pair of identically oriented GaSe monolayers stacked as AbbA BccB, biaxially strained by -4%, stacking written from the bottom layer up, anion sites capitalized
functional: HSE06 on r2SCAN+rVV10 geometries
remark: not checked against measurements
average electrostatic potential at the top-layer atoms relative to the bottom-layer atoms: -14.0 mV

AbBcA BaCcB-stacked bilayer In2S3 (α-In2Se3 structure) with the tetrahedral sides facing outward, biaxially strained by -2%, stacking written from the bottom layer up, anion sites capitalized
functional: HSE06 on r2SCAN+rVV10 geometries
remark: not checked against measurements; a layer's own planes slip at some shifts, so it may keep its form only by symmetry
average electrostatic potential at the top-layer atoms relative to the bottom-layer atoms: -3.9 mV